Computed values

gaseous InOCl, name: chlorooxoindium by ωB97M-V//ωB97X-D3(BJ) → contribution of oxygen 2p atomic orbitals to the molecular orbital holding the excess electron in the relaxed anion 81 %, contribution of indium 5s atomic orbitals to the molecular orbital holding the excess electron in the relaxed anion 9 %, RMS radius of the excess-electron orbital in the relaxed anion 1.6 Å